DFT results

Compound; System; Functional; Remark; Ru Bader charge (ground state) [e]; Q_Bader of Ru (final state, incl. core-hole charge) [e]; Initial-state Ru 3d5/2 CLS range over like atoms (max − min) [eV]
Ru(0001) fully covered with fcc-site H; "surface Ru atom (bonded to 2 H and 9 Ru; level with the adsorbate-free surface's top heavy atom; one of 2 alike) beside reacted hexafluorobutadiene (turned into C4HF6 (with H from the slab, on Ru)), coverage 0.99 per nm²"; r2SCAN on r2SCAN+rVV10 geometries; other products may be lower; 0.13; -0.18; 0.05